First-principles data

We ran one-shot HSE06 on r2SCAN+rVV10 orbitals and geometries on a free-standing (101) slab of tetragonal (P42/nmc) HfO2 with 6 cation layers (indexed on a 3.6 × 3.6 × 5.2 Å cell, bare, doped with 2 Dy for Hf and 1 O vacancy per 45 Å² cell, dopants in the middle layers) (remark: not checked against measurements; the doped film is only metastable) and found that its solution energy (taking up bixbyite Dy2O3 and giving off monoclinic HfO2) is -0.247 eV per Dy.